Computed values

Crystal; Symmetry; Method; Result
Ti₄CrPd₃; P4/mmm; MACE-MPA-0 (machine-learned potential); "GH 42.42 GPa; polycrystalline Young's modulus (Hill) 116.5 GPa; elastic modulus C11 187.5 GPa; elastic modulus C12 110.6 GPa; elastic modulus C13 146.3 GPa; elastic modulus C33 228.5 GPa"
Ba₆SeS₄; C2/m; PET-OMAD-S (machine-learned potential); "GH 19.37 GPa; polycrystalline Young's modulus (Hill) 48.52 GPa; largest normal-mode wavenumber at the simulation cell's Brillouin-zone center 196.6 cm^-1; mixing energy relative to Ba₆S₅ and Ba₆Se₅ in the C2/m structure 3.013 meV/atom; ν_VRH 0.252; vL (polycrystal) 3.629 km/s"
Ga₄SeS₃; C2/m; PET-OMat-S+D3(BJ) (machine-learned potential); "GH 20.55 GPa; polycrystalline Young's modulus (Hill) 51.33 GPa; ν_VRH 0.249"
RhCoAl2; Fm-3m; SevenNet-l3i5 (machine-learned potential); "GH 66.60 GPa; polycrystalline Young's modulus (Hill) 180.4 GPa; elastic modulus C11 269.6 GPa; elastic modulus C12 174.3 GPa; elastic modulus C44 83.37 GPa; ν_VRH 0.354"
Pt₅Ni₄; C2/m; PET-OMat-S (machine-learned potential); "GH 75.37 GPa; polycrystalline Young's modulus (Hill) 202.5 GPa; ν_VRH 0.343; vL (polycrystal) 4.393 km/s; transverse elastic wave velocity in the polycrystal 2.146 km/s; Debye temperature from elastic constants 300.3 K"
Sm₆O₆TeS₂; P3̄1m; SevenNet-0 (machine-learned potential); "GH 46.90 GPa; polycrystalline Young's modulus (Hill) 121.1 GPa; largest normal-mode wavenumber at the simulation cell's Brillouin-zone center 432.5 cm^-1; ν_VRH 0.291; vL (polycrystal) 4.777 km/s; transverse elastic wave velocity in the polycrystal 2.593 km/s"
BaPt₂Zn₄; P4₂/mnm; MACE-MPA-0 (machine-learned potential); "GH 23.44 GPa; polycrystalline Young's modulus (Hill) 63.61 GPa; elastic modulus C11 89.98 GPa; elastic modulus C12 66.80 GPa; elastic modulus C13 60.07 GPa; elastic modulus C33 113.8 GPa"
SrCaCu4Al6; P6/mmm; PET-OMAD-S (machine-learned potential); "GH 51.48 GPa; polycrystalline Young's modulus (Hill) 126.7 GPa; elastic modulus C11 132.7 GPa; elastic modulus C12 37.95 GPa; elastic modulus C13 51.56 GPa; elastic modulus C33 165.2 GPa"
NaCaClBr₂; Cmcm; PET-OMat-S (machine-learned potential); "GH 6.07 GPa; polycrystalline Young's modulus (Hill) 16.42 GPa; ν_VRH 0.353; vL (polycrystal) 3.001 km/s; transverse elastic wave velocity in the polycrystal 1.430 km/s; Debye temperature from elastic constants 156.0 K"
SrIrNiZn; R3m; SevenNet-0 (machine-learned potential); "GH 25.53 GPa; polycrystalline Young's modulus (Hill) 69.12 GPa; elastic modulus C11 166.4 GPa; elastic modulus C12 101.5 GPa; elastic modulus C13 36.39 GPa; elastic modulus C33 90.86 GPa"
TiAl8; I4/mmm; SevenNet-l3i5 (machine-learned potential); "GH 18.94 GPa; polycrystalline Young's modulus (Hill) 53.19 GPa; elastic modulus C11 103.5 GPa; elastic modulus C12 87.10 GPa; elastic modulus C13 80.69 GPa; elastic modulus C33 134.2 GPa"
BaScCuSe₃; P2₁/m; PET-OMat-S+D3(BJ) (machine-learned potential); "GH 31.89 GPa; polycrystalline Young's modulus (Hill) 79.54 GPa; ν_VRH 0.247; vL (polycrystal) 4.156 km/s; transverse elastic wave velocity in the polycrystal 2.409 km/s; Debye temperature from elastic constants 274.8 K"